Calculated properties

- B<sub>5</sub>C<sub>2</sub>N<sub>5</sub> (11-20) surface (P3m1): DFT-r2SCAN γ<sub>surf</sub> 3.38 J/m2
- TlH<sub>3</sub>Br<sub>4</sub> (10-11) surface (R-3c): r2SCAN+rVV10 γ<sub>surf</sub> 0.17 J/m2
- β-berlinite (AlPO<sub>4</sub>): DFT-r2SCAN net spin moment 0.00 μB per atom
- ZrCo<sub>2</sub>Ag (P4/mmm): DFT-r2SCAN volume per atom 14.4 A^3/atom
- KCaGd<sub>2</sub>Y<sub>3</sub>O<sub>5</sub>Cl<sub>6</sub> (Cm): DFT-r2SCAN maximum local moment m<sub>max</sub> 6.88 Bohr magnetons, μ<sub>0M</sub> 0.00 T, lowest energy among non-FM spin configurations, referenced to FM -34.9 meV per magnetic atom
- InSe (I4/m): r2SCAN+rVV10 shear modulus G 11 GPa, tensile modulus 27 GPa
- Y5FeNi (Cc): DFT-r2SCAN density ρ 5.10 g/cm^3, ΔE vs. competing phases 89 meV per atom, cohesive energy of the solid 4.31 eV/atom, DOS at E<sub>F</sub> 0.95 per eV per atom
- Al<sub>9</sub>P (Cmcm): DFT-r2SCAN density ρ 2.80 g/cm^3, ΔE vs. competing phases 157 meV per atom, cohesive energy of the solid 3.56 eV/atom, DOS at E<sub>F</sub> 0.35 per eV per atom
- Bi2O3 (P21/m): DFT-r2SCAN net spin moment 0.00 μB per atom
- Nb<sub>3</sub>Rh<sub>2</sub>As<sub>2</sub> (I4/mmm): r2SCAN+rVV10 density ρ 9.26 g/cm^3, ΔE vs. competing phases 291 meV per atom, cohesive energy of the solid 5.86 eV/atom, DOS at E<sub>F</sub> 0.40 per eV per atom
- AgFe4F14 (P21/c): r2SCAN+U volume per atom 12.3 A^3/atom
- Li<sub>3</sub>FeN<sub>2</sub> (Ibam): DFT-r2SCAN lowest energy among non-FM spin configurations, referenced to FM -747 meV per magnetic atom
- La<sub>3</sub>V<sub>4</sub>Fe<sub>3</sub> (P4/nmm): DFT-r2SCAN density ρ 6.19 g/cm^3, ΔE vs. competing phases 69 meV per atom, cohesive energy of the solid 4.45 eV/atom, DOS at E<sub>F</sub> 0.88 per eV per atom
- ScInS<sub>2</sub> (P6<sub>3</sub>/mmc): DFT-r2SCAN net spin moment 0.00 μB per atom
- Nb<sub>5</sub>TcO<sub>15</sub> (Cc): DFT-r2SCAN density ρ 5.32 g/cm^3, ΔE vs. competing phases 15 meV per atom, cohesive energy of the solid 6.51 eV/atom
- Cu<sub>2</sub>Cr<sub>3</sub>TeS<sub>4</sub> (P6/mmm): DFT-r2SCAN bulk modulus B 53 GPa
- ZrPdB (Pnma): DFT-r2SCAN theoretical electronic band gap 0.00 eV
- Sr<sub>5</sub>CoP<sub>4</sub> (Cmc2<sub>1</sub>): DFT-r2SCAN density ρ 3.53 g/cm^3, ΔE vs. competing phases 74 meV per atom, cohesive energy of the solid 3.81 eV/atom, DOS at E<sub>F</sub> 0.10 per eV per atom
- YMoBO<sub>6</sub> (P2<sub>1</sub>): DFT-r2SCAN bulk modulus B 116 GPa
- CaYFe<sub>4</sub>Si<sub>4</sub> (P4/mmm): DFT-r2SCAN shear modulus G 65 GPa, tensile modulus 164 GPa
- MgAl<sub>3</sub>SbO<sub>8</sub> (R-3m): DFT-r2SCAN density ρ 4.34 g/cm^3, ΔE vs. competing phases 232 meV per atom, cohesive energy of the solid 5.50 eV/atom
- Na6Ag6ClF23 (Cm): DFT-r2SCAN formation energy per atom -1.85 eV/atom
- Ba3ScInN4 (P21/c): DFT-r2SCAN formation energy per atom -0.82 eV/atom
- ilmenite-type MnVO<sub>3</sub> (P-1): r2SCANh maximum local moment m<sub>max</sub> 4.05 Bohr magnetons, μ<sub>0M</sub> 0.00 T, lowest energy among non-FM spin configurations, referenced to FM -18 meV per magnetic atom
- Fe<sub>2</sub>VO<sub>5</sub> (C2/c): r2SCAN+U (remark: not an altermagnet) current spin polarization P (maximized over direction) 0.00 %, maximum altermagnetic spin splitting 0.00 eV, avg. altermagnetic splitting ΔE<sub>avg</sub> 0.000 eV
- Sr<sub>5</sub>O<sub>3</sub> (P4/nmm): DFT-r2SCAN density ρ 3.58 g/cm^3, cohesive energy of the solid 4.31 eV/atom, DOS at E<sub>F</sub> 0.444 per eV per atom
- MnRuO<sub>3</sub>(SO<sub>4</sub>) (P-1): HSE06+D3 maximum local moment m<sub>max</sub> 3.23 Bohr magnetons, μ<sub>0M</sub> 0.40 T
- Mn<sub>4</sub>CuAl<sub>4</sub>Ge (211) surface (P4/m): DFT-r2SCAN γ<sub>surf</sub> 1.28 J/m2
- Cr<sub>5</sub>Ge<sub>3</sub>C (P6<sub>3</sub>/mcm): DFT-r2SCAN theoretical electronic band gap 0.00 eV
- RuIrO<sub>5</sub> (P2<sub>1</sub>/c): r2SCAN+rVV10 volume per atom 11.2 A^3/atom
- In<sub>7</sub>Si<sub>2</sub> (Cmcm): DFT-r2SCAN formation energy per atom 0.04 eV/atom
- Mn2SiO4 (I4/mmm): DFT-r2SCAN bulk modulus B 210 GPa; vs expt.: Mn2SiO4 (olivine, Pnma): bulk modulus = 127.88 GPa (single crystal, 298 K, isothermal, Hill average of single-crystal constants, resonance)